LiMg12Ni4TcO18 in P4/nmm, (001) surface, on: cation by r2SCAN+U → adsorption energy E_ads of CO on a surface metal or metalloid cation -0.49 eV, adsorption energy E_ads of H2O on a surface metal or metalloid cation -0.70 eV, ΔΔE_ads(CO − H2O) at a metal/metalloid ion site 0.22 eV
Ca3BiI3 in Pm-3m by r2SCAN+rVV10 → average volume per atom 36.8 Å³ per atom
GdAg4Cu4In3Ga4TeSe15 in P1 by r2SCAN+rVV10 (remark: the magnetic order is undecided) → net spin moment 0.22 μB/atom
Nb7V8SiO32 in P1 by r2SCAN+U → incompressibility 226 GPa
BaLaPd2 in P2_1/m by DFT-r2SCAN → incompressibility 50 GPa
CaAgAsS3 in P2_13 by DFT-r2SCAN → incompressibility 32 GPa
KTlGa2S4 in C2/c by r2SCAN+rVV10 → net spin moment 0.00 μB/atom
Ti12SiO4N12 in I-43m by DFT-r2SCAN → average volume per atom 10.0 Å³ per atom
CsSc2Zr2N5 in R-3m by DFT-r2SCAN → average volume per atom 13.9 Å³ per atom
Ca5Ag4Mg5F24 in P2_1/c by r2SCAN+rVV10 → shear modulus of elasticity 40 GPa, Young's modulus of elasticity 102 GPa
WNiP in P-62m by DFT (LDA) → formation energy -0.48 eV atom⁻¹
Li2ZnGaAlS5 in P21 by r2SCAN+rVV10 → shear modulus of elasticity 26 GPa, Young's modulus of elasticity 68 GPa
(102)-oriented Pd6AuAl surface in I4_1/amd by RPBE → H adsorption energy (RPBE) -0.42 eV, OH adsorption energy (RPBE) -0.13 eV, E_ads(H) − E_ads(OH) (RPBE) -0.29 eV
Sc3SiB5 in Imma by DFT-r2SCAN → formation energy -0.78 eV atom⁻¹
LaBiAl2O6 in Cmc21 by r2SCAN, without spin-orbit coupling, over all directions → electron band mass 1.18 m0
TiAg in P-3m1 by DFT-r2SCAN → shear modulus of elasticity 25 GPa, Young's modulus of elasticity 68 GPa
(100)-oriented thiospinel CuNi2S4 surface by DFT-r2SCAN → γ_surf 0.65 J m⁻²
Ag21Cu3Si7BO32 in R3 by DFT-r2SCAN → formation energy -1.19 eV atom⁻¹
(001)-oriented AgPd7O12 surface in P2/m by RPBE → OH adsorption energy (RPBE) 0.75 eV, OOH adsorption energy (RPBE) 3.78 eV, OH adsorption energy minus OOH adsorption energy using the RPBE functional -3.03 eV
AgAlSnSe4 in I-4, Be_{Al} center by the study of a defect (r2SCAN, against HSE06's band edges, with one trapped carrier's self-interaction removed) → defect formation energy at mid-gap under the most favorable growth conditions 0.49 eV
Zn12Sn12As6P17N in P1 by r2SCANh → density 4.88 g/cm^3
Sc2CO in I41/amd, (100) surface by DFT-r2SCAN (remark: on (100), N next to Sc, H to C) → NH3 dissociated-state energy with the fragments next to each other (r2SCAN meta-GGA) -1.17 eV
Rb6ZnAs2Te in R-3m by r2SCAN+rVV10 → computed bandgap energy 1.06 eV
(010)-oriented M-holmium tantalate surface by DFT-r2SCAN (remark: 4f levels left out) → valence band maximum below the vacuum level 7.95 eV
LaBiO4 in P2/c by DFT-r2SCAN → formation energy -2.16 eV atom⁻¹
NaSiB in P63/mmc by DFT-r2SCAN → net spin moment 0.00 μB/atom
Ni3MnO5 in C2/m by r2SCAN+U → shear modulus of elasticity 90 GPa, Young's modulus of elasticity 229 GPa
CaCd(AsO4)(OH) in Pnnm by DFT-HSE06 → computed min. direct gap 4.43 eV
Nb7Pd14PtAu5 in Cm by DFT-r2SCAN → shear modulus of elasticity 56 GPa, Young's modulus of elasticity 154 GPa
(10-10)-oriented KBa4Sr3Bi3Te3 surface in R3 by r2SCAN+rVV10 → γ_surf 0.59 J m⁻²
La2CuAlO6 in R-3 by DFT-r2SCAN → formation energy -2.89 eV atom⁻¹
chalcopyrite BeCN2 in I-42d by DFT-r2SCAN → density 3.34 g/cm^3, energy above the lowest-energy combination of other phases 131 meV per atom, cohesive energy of the solid 5.70 eV atom⁻¹